Simulation summary

| Crystal | Symmetry | Theory | Single-axis rms displacement u_rms (Cd, 0 K) [angstrom] | Single-axis rms displacement u_rms (B, 0 K) [angstrom] | Single-axis rms displacement u_rms (O, 0 K) [angstrom] |
|---|---|---|---|---|---|
| Cd2B2O5 | P-1 | r²SCAN | 0.039 | 0.054 | 0.061 |